We ran PBEsol+DMFT on Mn2Fe3Al4(10-10) [P-3m1] (film 3.5 angstroms in thickness) and found that its maximum long-time d-shell magnetic moment in the paramagnetic phase is 3.501 Bohr magnetons and its highest instantaneous on-site magnetic moment of the d electrons is 3.634 Bohr magnetons.
When the Zr_Sc defect (10-fold site) in Sc2RuZn4 [P4/nmm] (1 out of 8) is calculated with PBEsol+DMFT, the maximum long-time d-shell magnetic moment in the paramagnetic phase is 0.046 Bohr magnetons and the highest instantaneous on-site magnetic moment of the d electrons is 1.385 Bohr magnetons.
When the Rb_i (q = 0) defect in RbNiInCl6 [P312] (calculated in a cell of 27 atoms) is calculated with PBEsol+DMFT, the maximum long-time d-shell magnetic moment in the paramagnetic phase is 1.907 Bohr magnetons and the highest instantaneous on-site magnetic moment of the d electrons is 1.935 Bohr magnetons.
We ran PBEsol+DMFT on Co2Ni3Cu2(100) [I4mm] (film 3.7 angstroms in thickness) and found that its maximum long-time d-shell magnetic moment in the paramagnetic phase is 1.484 Bohr magnetons, its highest instantaneous on-site magnetic moment of the d electrons is 1.819 Bohr magnetons and its quasi-particle mass in units of the bare band mass is 3.856.
We ran PBEsol+DMFT on the O_i (q = 0) defect in Cu4In3AlO8 [C2/m] (calculated in a cell of 32 atoms) and found that its maximum long-time d-shell magnetic moment in the paramagnetic phase is 0.004 Bohr magnetons and its highest instantaneous on-site magnetic moment of the d electrons is 0.260 Bohr magnetons.
We ran PBEsol+DMFT on MoInO4 [I41md] and found that its maximum long-time d-shell magnetic moment in the paramagnetic phase is 0.533 Bohr magnetons, its highest instantaneous on-site magnetic moment of the d electrons is 1.651 Bohr magnetons and its quasi-particle mass in units of the bare band mass is 1.505.
When isoferroplatinum (FePt3) is calculated with PBEsol+DMFT (remark: not the ground state), the maximum long-time d-shell magnetic moment in the paramagnetic phase is 2.935 Bohr magnetons and the highest instantaneous on-site magnetic moment of the d electrons is 3.072 Bohr magnetons.
We ran PBEsol+DMFT on Hf3RhCo2 [P4/mmm] and found that its maximum long-time d-shell magnetic moment in the paramagnetic phase is 0.435 Bohr magnetons and its highest instantaneous on-site magnetic moment of the d electrons is 1.465 Bohr magnetons.
We ran PBEsol+DMFT on a neutral Ag vacancy in Ag2MnSbSe4 [Pmn21] (32-atom cell) and found that its maximum long-time d-shell magnetic moment in the paramagnetic phase is 4.456 Bohr magnetons and its highest instantaneous on-site magnetic moment of the d electrons is 4.505 Bohr magnetons.
We ran PBEsol+DMFT on Hf2NiP [P21/m] and found that its maximum long-time d-shell magnetic moment in the paramagnetic phase is 0.041 Bohr magnetons, its highest instantaneous on-site magnetic moment of the d electrons is 1.050 Bohr magnetons and its quasi-particle mass in units of the bare band mass is 1.069.
We ran PBEsol+DMFT on Fe2CoB2(101) [P4/mbm] (film 5.0 angstroms in thickness) and found that its maximum long-time d-shell magnetic moment in the paramagnetic phase is 2.016 Bohr magnetons and its highest instantaneous on-site magnetic moment of the d electrons is 2.430 Bohr magnetons.
We ran PBEsol+DMFT on the Sn_Co defect in chi-WCo3 (1 out of 18) and found that its maximum long-time d-shell magnetic moment in the paramagnetic phase is 0.261 Bohr magnetons and its highest instantaneous on-site magnetic moment of the d electrons is 1.480 Bohr magnetons.
We ran PBEsol+DMFT on body-centered cubic Ti and found that its maximum long-time d-shell magnetic moment in the paramagnetic phase is 0.365 Bohr magnetons, its highest instantaneous on-site magnetic moment of the d electrons is 1.724 Bohr magnetons and its quasi-particle mass in units of the bare band mass is 1.319.
We ran PBEsol+DMFT on TiTa3W2N6 [P3m1] and found that its maximum long-time d-shell magnetic moment in the paramagnetic phase is 0.198 Bohr magnetons and its highest instantaneous on-site magnetic moment of the d electrons is 1.403 Bohr magnetons.
When orthorhombic YNiO3 is calculated with PBEsol+DMFT (remark: doubtful: the cell's symmetry or starting geometry may have kept it from a lower structure), the maximum long-time d-shell magnetic moment in the paramagnetic phase is 0.663 Bohr magnetons and the highest instantaneous on-site magnetic moment of the d electrons is 1.381 Bohr magnetons.
We ran PBEsol+DMFT on a sheet of RuSe2 [C2/m] (2 layers) and found that its maximum long-time d-shell magnetic moment in the paramagnetic phase is 0.028 Bohr magnetons and its highest instantaneous on-site magnetic moment of the d electrons is 1.488 Bohr magnetons.
When Ti3SnO [Cmcm] is calculated with PBEsol+DMFT, the maximum long-time d-shell magnetic moment in the paramagnetic phase is 0.198 Bohr magnetons, the highest instantaneous on-site magnetic moment of the d electrons is 1.645 Bohr magnetons and the quasi-particle mass in units of the bare band mass is 1.285.
We ran PBEsol+DMFT on MgRu2Ge2 [I4/mmm] and found that its maximum long-time d-shell magnetic moment in the paramagnetic phase is 0.051 Bohr magnetons and its highest instantaneous on-site magnetic moment of the d electrons is 1.420 Bohr magnetons.
When BaLaNiBiO6 [Cm] is calculated with PBEsol+DMFT, the maximum long-time d-shell magnetic moment in the paramagnetic phase is 0.205 Bohr magnetons and the highest instantaneous on-site magnetic moment of the d electrons is 1.278 Bohr magnetons.
When V substituting for Al in tau-MnAl [P4/mmm] (1 in 16) is calculated with PBEsol+DMFT, the maximum long-time d-shell magnetic moment in the paramagnetic phase is 2.477 Bohr magnetons and the highest instantaneous on-site magnetic moment of the d electrons is 2.909 Bohr magnetons.
We ran PBEsol+DMFT on the Cd_Mg defect in MgLaNi2As2 [C2/m] (1 out of 4) and found that its maximum long-time d-shell magnetic moment in the paramagnetic phase is 0.085 Bohr magnetons and its highest instantaneous on-site magnetic moment of the d electrons is 0.945 Bohr magnetons.
When the Pb_Mo defect in MoFe2Al [Fm-3m] (1 out of 8) is calculated with PBEsol+DMFT (remark: not the ground state), the maximum long-time d-shell magnetic moment in the paramagnetic phase is 0.570 Bohr magnetons and the highest instantaneous on-site magnetic moment of the d electrons is 1.778 Bohr magnetons.
We ran PBEsol+DMFT on VS [P-6m2] and found that its maximum long-time d-shell magnetic moment in the paramagnetic phase is 0.293 Bohr magnetons and its highest instantaneous on-site magnetic moment of the d electrons is 1.902 Bohr magnetons.
We ran PBEsol+DMFT on the Cd_Na defect (5-fold site) in Na2MnP2O7 [P-1] (1 out of 8) and found that its maximum long-time d-shell magnetic moment in the paramagnetic phase is 4.880 Bohr magnetons and its highest instantaneous on-site magnetic moment of the d electrons is 4.892 Bohr magnetons.
We ran PBEsol+DMFT on the Si_As defect in PtPd5As [P4/mmm] (1 out of 4) and found that its maximum long-time d-shell magnetic moment in the paramagnetic phase is 0.045 Bohr magnetons and its highest instantaneous on-site magnetic moment of the d electrons is 0.741 Bohr magnetons.
We ran PBEsol+DMFT on the Mg_Co defect in Heusler FeCo2Ge [Fm-3m] (with 25% magnesium) and found that its maximum long-time d-shell magnetic moment in the paramagnetic phase is 2.028 Bohr magnetons and its highest instantaneous on-site magnetic moment of the d electrons is 2.394 Bohr magnetons.
When Mn5Co6Ge [Immm] is calculated with PBEsol+DMFT, the maximum long-time d-shell magnetic moment in the paramagnetic phase is 3.344 Bohr magnetons and the highest instantaneous on-site magnetic moment of the d electrons is 3.546 Bohr magnetons.
When LiCa2TcH6 [Fm-3m] is calculated with PBEsol+DMFT, the maximum long-time d-shell magnetic moment in the paramagnetic phase is 0.000 Bohr magnetons and the highest instantaneous on-site magnetic moment of the d electrons is 1.318 Bohr magnetons.
We ran PBEsol+DMFT on LiVSi2O6(001) [C2/c] (film 9.9 angstroms in thickness) and found that its maximum long-time d-shell magnetic moment in the paramagnetic phase is 1.978 Bohr magnetons and its highest instantaneous on-site magnetic moment of the d electrons is 2.166 Bohr magnetons.
We ran PBEsol+DMFT on double perovskite Ca2MnWO6 (remark: not the ground state) and found that its maximum long-time d-shell magnetic moment in the paramagnetic phase is 4.776 Bohr magnetons and its highest instantaneous on-site magnetic moment of the d electrons is 4.800 Bohr magnetons.
When LiFeSi2O6(110) [C2/c] (film 12.6 angstroms in thickness) is calculated with PBEsol+DMFT (remark: not the ground state), the maximum long-time d-shell magnetic moment in the paramagnetic phase is 4.727 Bohr magnetons and the highest instantaneous on-site magnetic moment of the d electrons is 4.752 Bohr magnetons.
When NbPtS4 [P-3m1] is calculated with PBEsol+DMFT, the maximum long-time d-shell magnetic moment in the paramagnetic phase is 0.198 Bohr magnetons and the highest instantaneous on-site magnetic moment of the d electrons is 1.682 Bohr magnetons.